First-principles data

Task: estimate the optB88-vdW//rev-vdW-DF2 result for the Mo(PF)F* fragmentation step giving MoF* + PF* on an Mo(110) slab (remark: this method puts whole depositions too far uphill).
Answer: reaction energy relative to isolated adsorbed species, without coadsorbate interactions 0.15 eV

Task: estimate the RPBE//rev-vdW-DF2 result for Al(CH3)* → Al* + CH3* on Ru(10-15) (remark: this method puts whole depositions too far uphill).
Answer: reaction energy relative to isolated adsorbed species, without coadsorbate interactions -0.11 eV

Q: What does RPBE//r²SCAN+rVV10 give for the reaction O-SiH2(NEt2)* + H → O-SiH2* + HNEt2 (ligand's removal by a hydrogen atom; following O-H* + SiH2(NEt2)2 → O-SiH2(NEt2)* + HNEt2; the grafted Si is bonded to one O of the surface) on hydroxylated α-cristobalite SiO2(101) with 4.9 single silanols per nm² (1.63 nm² surface cell) (remark: not checked against measurements)?
A: The E(separated products) − E(separated reactants) is -0.58 eV.

Task: estimate the RPBE//r²SCAN+rVV10 result for the reaction SiH3(NiPr2) → SiH3* + NiPr2* (dissociative adsorption) on unpassivated Ir(111) surface (1.02 nm² surface cell) (remark: not checked against measurements; a structure isn't fully relaxed; crowded by its periodic images; other bonds change too).
Answer: reaction energy relative to the separated reactants -0.23 eV

Task: estimate the RPBE//r²SCAN+rVV10 result for the reaction O-H* + B2H6 → O-B2H5* + H2 (first ligand exchange) on hydroxyl-terminated α-Al2O3(0001), 15.3 bridging OH per nm² (1.37 nm² surface cell) (remark: not checked against measurements; other bonds change too).
Answer: E(separated products) − E(separated reactants) 1.45 eV, energy change from separated reactants to products still adsorbed on the surface 1.49 eV and desorption energy E_des (gaseous product) -0.03 eV

Task: estimate the r²SCAN+rVV10//rev-vdW-DF2 result for the reaction CH3N* → CH3* + N* on Si-terminated tetragonal MoSi2(112) (remark: not checked against measurements; the surface itself rearranges).
Answer: reaction energy relative to isolated adsorbed species, without coadsorbate interactions -0.84 eV

Task: estimate the rev-vdW-DF2//r²SCAN+rVV10 result for the reaction [S]* + HfCp2Me2 → Me* + [S]Hf(C5H5)2Me* (HfCp2Me2 = bis(cyclopentadienyl)dimethylhafnium) at a full inhibitor layer of butanethiol (bound by BuSH → C4H9* + S* + ½ H2; 2.7 per nm²) on clean (110) facet of W (1.48 nm² supercell) (remark: not checked against measurements; the separated products may be too high).
Answer: E(separated products) − E(separated reactants) 3.47 eV